Computed values

Formula, Space group, Functional, Formation energy from the elements [eV/atom], expt.
Fe2MnSb, Fm-3m, r²SCAN, 0.17, -
LuTaW2B8, P6/mmm, r²SCAN, -0.46, -
Tl2Zn3Se4, Ibam, r²SCAN, -0.67, -
W2Be10C7, R3m, r²SCAN, -0.22, -
CsYCdTe3, R3m, r²SCAN, -1.28, -
CaFe2P4, I4/mmm, r²SCAN, -0.55, -
CsKS3, Pnma, r2SCAN+rVV10, -0.96, -
Mg3Fe3O4(BO3)2, P2/m, r²SCAN, -2.37, -
NaMoSi2O6, P-1, r²SCAN, -2.57, -
Cd3MnSe4, Pmn21, r²SCAN, -0.80, -
half-Heusler YbNiSb, -, r²SCAN, -0.77, -
ScMgPt, Pnma, r²SCAN, -0.95, -
Na2BeSiO4, Pmn21, r²SCAN, -2.59, -
Na2SrTa2O7, I4/mmm, r²SCAN, -2.96, -
double perovskite Cs2AgSbCl6, Fm-3m, GGA-PBE, -1.34, -
KCN, I4mm, PBE0, -0.28, KCN (Fm-3m): formation enthalpy -113 kJ/mol (298 K)